Task: estimate the DFT-r2SCAN result for Nb5C4N in C2/m.
Answer: line resistivity at 8 nm linewidth and 300 K (square cross-section, r2SCAN) 45.5 micro-ohm cm

Task: estimate the r2SCAN+rVV10 result for tetragonal GaInCuAgTe4 in I-4.
Answer: G 20 GPa and tensile modulus 52 GPa

Task: estimate the G0W0 from r2SCAN, with spin-orbit coupling where it matters, averaged at 300 K, over all directions result for Ga2GeSe in Pna21 (start: r²SCAN, carriers: electrons).
Answer: G0W0 avg. electron mass m* 0.07 m_0

When ZnO (P63mc) is measured, the thermal conductivity is 54 W/(m K) (single crystal, along c, 300 K).
Q: What does DFT-r2SCAN give for body-centered tetragonal zinc monoxide (temperature: 300)?
A: The lattice contribution to the c-axis thermal conductivity at 300 K from Boltzmann transport theory at the r2SCAN level is 28.84 W/(m·K) and the ratio of lattice thermal conductivity to coefficient of linear thermal expansion at 300 K (r2SCAN) is 7.70 MW/m.

Q: What does Boltzmann equation in PET-MAD, on a structure that the potential relaxed and DFT didn't give for rhombohedral W6MgO12 in R-3 (temperature: 300, grain: 50)?
A: The wave-like tunneling fraction of κL at 300 K from the Boltzmann transport equation with a machine learning potential is 2.68 %, the relative weight of the four-phonon channel in the scattering of phonons that carry heat, from MLIP-based Boltzmann transport at 300 K is 2.5 %, the MFP below which phonons contribute 50% of κ_lat at 300 K (ML potential, BTE) is 150.9 nm, the κph(300 K) along a from Boltzmann transport with a machine-learned force field is 14.92 W/(m·K), the b-axis lattice thermal conductivity at 300 K (machine-learned interatomic potential, phonon BTE) is 14.92 W/(m·K) and the lattice thermal conductivity κL in the c direction at 300 K from the phonon BTE with a machine learning interatomic potential is 13.66 W/(m·K).

Q: What does DFT-r2SCAN give for the (010) surface of FeMo3S4 in P-1?
A: The valence band maximum below the vacuum level is 4.92 eV.

Task: estimate the DFT-r2SCAN result for hexagonal ZrLu3N4 in P63/mmc.
Answer: volume 12.9 Å^3/atom

Task: estimate the DFT-HSE06 result for trigonal Ti4Li2O9 in P3c1.
Answer: calculated smallest direct band-gap energy Eg,dir 4.68 eV, crystal density 3.92 g/cm^3 and decomposition energy (negative if stable) 22 meV atom⁻¹